Simulation summary

rev-vdW-DF2 predicts that Ti3Se4Te2 [C2/m] has a DOS near E_F (about ±0.2 eV) of 0.415 states/eV per atom. LDA gives IrPb2 [C2/m] a DOS near E_F (about ±0.2 eV) of 0.538 states/eV per atom. PBEsol predicts that Pt2AuSn4 [R-3m] (+3% biaxial strain in the (0001) plane, other dimensions held) has a DOS near E_F (about ±0.2 eV) of 0.350 states/eV per atom, an energy difference ΔE with respect to the unstrained lattice of 25.52 meV per atom and an avg. in-plane stress (+ = tension) of 6.040 GPa. TASK predicts that SbAlB2P4 [P3m1] (using the GaAlB2P4 cell parameters) has a DOS near E_F (about ±0.2 eV) of 0.377 states/eV per atom. TM predicts that HfNbS4 [C2/m] has a DOS near E_F (about ±0.2 eV) of 0.419 states/eV per atom. r2SCAN gives Ba2FePbO6 [Fm-3m] (at p = 3 GPa) (remark: not the ground state) a DOS near E_F (about ±0.2 eV) of 0.123 states/eV per atom, a spin polarisation in the vicinity of the Fermi level of 74.13 % and a maximum site-projected spin moment of 3.291 Bohr magnetons. GFN1-xTB (tight binding) predicts that Ge7C [Pmm2] (+2% biaxial strain in the (010) plane) has a DOS near E_F (about ±0.2 eV) of 0.073 states/eV per atom, an energy difference ΔE with respect to the unstrained lattice of 6.950 meV per atom and an avg. in-plane stress (+ = tension) of 2.529 GPa. PBEsol gives Mo3Ru4Zn [R-3m] a DOS near E_F (about ±0.2 eV) of 1.072 states/eV per atom.